Q: What does DFT (r2SCAN) give for an O atom (bonded to 1 In and 2 Ga at 1.85 to 2.19 Å) (the higher in coupling of 2 such) in a-InGaZnO₄ obtained at a quenching rate of 3 K ps⁻¹ (quenched structure 5, no defects) (remark: such values missed their lab check; a learned potential made the glass)?
A: The ¹⁷O quadrupolar coupling constant C_Q is 5.68 MHz and the asymmetry parameter η of the electric field gradient tensor is 0.38.